{"formula": "wet-etch reaction in which aqueous H3PO4 cleaves the P-O bond of PO(OH)2-OPO(OH)2 (a molecular model of phosphosilicate glass)", "case": "3 additional explicit waters, etchant concentration 1 mol/L, associative mechanism, alternative to the lowest-energy path located", "xc": "r2SCAN-D4/SMD//B3LYP-D4", "remark": "this method missed its lab check", "Gibbs energy barrier at 25 °C (largest rise from the reactants or any minimum reached first) [kJ/mol]": 113.4}